Computed values

formula  symmetry  system  method  remark  result
AlN  F-43m  N vacancy  DD-RSH-CAM  -  (0/−1) level relative to the valence band maximum 5.37 eV; (0/−1) level's depth below the conduction band minimum 0.20 eV
CuScS2  P3m1  Cl on S's site, site 1a at 0 0 0.62  HSE  -  (+1/0) level relative to the valence band maximum 1.86 eV; (+1/0) level's depth below the conduction band minimum 0.04 eV
Br6SrTh  Pmma, orthorhombic  bromine self-interstitial (Br(i))  HSE  -  (+1/0) level relative to the valence band maximum 1.79 eV; (+1/0) level's depth below the conduction band minimum 2.02 eV; (0/−1) level relative to the valence band maximum 2.23 eV; (0/−1) level's depth below the conduction band minimum 1.58 eV
wurtzite gallium(III) nitride  P63mc, hexagonal  indium at the gallium position next to arsenic at the nitrogen position (In(Ga)–As(N))  r²SCAN  -  (+1/0) level relative to the valence band maximum 0.12 eV
alpha-boron suboxide  -  fluorine at the oxygen position (F(O))  r²SCAN with HSE06 band edges  -  (+1/0) level relative to the valence band maximum 2.40 eV; (+1/0) level's depth below the conduction band minimum 0.41 eV; (0/−1) level relative to the valence band maximum 2.73 eV; (0/−1) level's depth below the conduction band minimum 0.08 eV
BGeLiO4  I-4, tetragonal  vacancy on the boron sublattice (V(B))  HSE  further charges may be stable  (−1/−2) level relative to the valence band maximum 3.52 eV; (−1/−2) level's depth below the conduction band minimum 3.27 eV; (−2/−3) level relative to the valence band maximum 3.57 eV; (−2/−3) level's depth below the conduction band minimum 3.21 eV
kesterite Ag2SnTe4Zn  -  aluminum at the zinc position (Al(Zn))  HSE  -  (+1/0) level relative to the valence band maximum 0.87 eV; (+1/0) level's depth below the conduction band minimum 0.01 eV
B3 aluminum arsenide  -  hydrogen interstitial defect next to oxygen at the arsenic position (H(i)–O(As))  r²SCAN  -  (+2/0) level relative to the valence band maximum -0.10 eV
CdBeTe2  I-42d  Li on Be's site  r²SCAN+rVV10 with HSE06 band edges  -  (0/−1) level relative to the valence band maximum 0.09 eV; (0/−1) level's depth below the conduction band minimum 2.64 eV
bismuthinite (bismuth trisulfide)  -  nitrogen at the sulfur position (N(S)), Wyckoff position 4c at (0.21, 0.25, 0.31)  r²SCAN+rVV10 with HSE06 band edges  -  (+3/+2) level relative to the valence band maximum 0.75 eV; (+3/+2) level's depth below the conduction band minimum 1.24 eV; (+2/+1) level relative to the valence band maximum 0.78 eV; (+2/+1) level's depth below the conduction band minimum 1.21 eV; (+1/−1) level relative to the valence band maximum 0.84 eV; (+1/−1) level's depth below the conduction band minimum 1.15 eV
Ca2Mg2GeSi  P4mm  Si vacancy  DD-RSH-CAM  further charges may be stable  (+2/+1) level relative to the valence band maximum 0.34 eV; (+2/+1) level's depth below the conduction band minimum 0.04 eV; (+1/0) level relative to the valence band maximum 0.38 eV; (+1/0) level's depth below the conduction band minimum 0.01 eV
monoclinic HfO2  P21/c  La on Hf's site next to Lu on Hf's site  HSE  the host may rearrange around La_Hf–Lu_Hf(0)  (0/−2) level relative to the valence band maximum 1.17 eV; (0/−2) level's depth below the conduction band minimum 4.52 eV